Simulation summary

Q: What does DFT (PBEsol) give for monoclinic SiSe2 (C2/m, #12)?
A: The ρ is 5.048 g/cm³, the mean nearest-neighbour (NN) spacing is 2.420 Å, the lattice parameter a is 17.00 Å, the lattice parameter b is 3.523 Å, the lattice parameter c is 6.161 Å and the angle β between the conventional lattice vectors a and c is 95.71 degrees.
Experiment gives SiSe2 (phase not stated) a density of 3.665 g/cm³.

Q: What does r²SCAN+D3(BJ) give for triclinic C22H32O4 (P-1, #2)?
A: The heat of formation is -0.2 eV atom⁻¹.

Task: estimate the evGW0@r²SCAN result for triclinic SrAg2SnS3Se (P1, #1).
Answer: onset energy of strong light absorption (abs. coeff. 10/μm) 2.875 eV, reflectivity R(λ = 589 nm) 21.72 %, n at 589 nm 2.746, imaginary part of the refractive index at 589 nm 0.019, n at 193 nm 2.343 and imaginary part of the refractive index at 193 nm 1.701

Task: estimate the DFT-LDA result for monoclinic Mg2HgZnS4 (Cm, #8).
Answer: median energy of optical excitations 5.848 eV

Q: What does r²SCANh give for tetragonal ZrVF6 (I4/mmm, #139)?
A: The largest atomic spin magnetic moment is 2.686 μ_B.

Q: What does r2SCAN meta-GGA give for cubic FeIrPtGa (F-43m, #216) (using the FeIrNiGa cell parameters)?
A: The magnetic moment is 0.9 Bohr magnetons per atom.

Task: estimate the r²SCAN+D3(BJ)-ATM result for hexagonal Nb4Cu3 (P6/mmm, #191).
Answer: theoretical bandgap energy 0.0 eV

Task: estimate the HSE06 hybrid DFT result for monoclinic SnGeSSe (Pm, #6) ([100], [001] shear strain component = +1.5%).
Answer: theoretical direct band gap 0.996 eV and harmonic average of the effective mass of holes over crystal directions 0.732 m0

Task: estimate the r²SCAN-L result for orthorhombic Sc7Ge2Te2 (Imm2, #44) (+1.5% uniaxial strain parallel to [001]).
Answer: density of states within about 0.4 eV of the Fermi energy 0.958 states/eV per atom

Task: estimate the PET-OMAD-S+D3(BJ) (machine-learned potential) result for orthorhombic CN (Pnnm, #58) (16 GPa).
Answer: cell volume per atom 6 Å3/atom

Task: estimate the DFT-LDA result for tetragonal MgAl2Ga (I-4m2, #119).
Answer: cell volume per atom 17 Å3/atom

Q: What does DFT-LDA give for hexagonal In3AuAl3Ge2 (P-62m, #189) (remark: doubtful: it includes the strain energy of another functional's geometry)?
A: The heat of formation is -0.1 eV atom⁻¹.

Q: What does DFT (PBEsol) give for Mg3CdF8 (Cmmm) (+1.5% biaxial strain in the (100) plane) (remark: without LO-TO splitting)?
A: The top zone-centre optical mode is 489 cm-1.

Q: What does GW (G₀W₀@HSE06) give for tetragonal Pb3SeTe2 (I4/mmm, #139)?
A: The theoretical bandgap energy is 0.8 eV.

Task: estimate the vdW-DF-C09 result for MgC2 (P42/mnm) (+0.75% biaxial strain in the (110) plane).
Answer: harmonic average of the effective mass of holes over crystal directions 1.377 m0

Task: estimate the LAK result for cubic RaCaScSbO6 (F-43m, #216).
Answer: cell volume per atom 14 Å3/atom

Task: estimate the DFT (PBEsol) result for monoclinic YVOSe2 (C2/m, #12) (ferromagnetic).
Answer: theoretical bandgap energy 0.0 eV

Q: What does rev-vdW-DF2 give for rhombohedral InGeTe3 (R-3, #148) (remark: doubtful: the gap is so narrow that the bands may be inverted)?
A: The harmonic average of the effective mass of holes over crystal directions is 0.343 m0.

Q: What does r2SCAN meta-GGA give for hexagonal CaAs (P-62m, #189) (remark: doubtful: the gap is so narrow that the bands may be crossed or inverted)?
A: The theoretical bandgap energy is 0.1 eV.

Q: What does r2SCAN meta-GGA give for tetragonal Ag2SrSnSe4 (I-42m, #121)?
A: The heat of formation is -0.8 eV atom⁻¹.

Q: What does HSE06 hybrid DFT give for monoclinic MnFeCo3PtNi2 (P2/m, #10) (ε_biax = +3.6% in the (001) plane)?
A: The magnetic moment is 1.9 Bohr magnetons per atom.

Task: estimate the SevenNet-l3i5 (machine-learned potential) result for Hg5SeTe4 (I-4m2) (remark: without LO-TO splitting).
Answer: top zone-centre optical mode 134 cm-1

Task: estimate the r²SCAN0 result for monoclinic RbKCu4Cl4I2 (Pm, #6) (+4.5% biaxial strain in (100), no Poisson relaxation).
Answer: theoretical bandgap energy 4.3 eV

Q: What does MACE-MPA-0 (machine-learned potential) give for tetragonal ZrTe3 (P4/mmm, #123)?
A: The heat of formation is -0.2 eV atom⁻¹.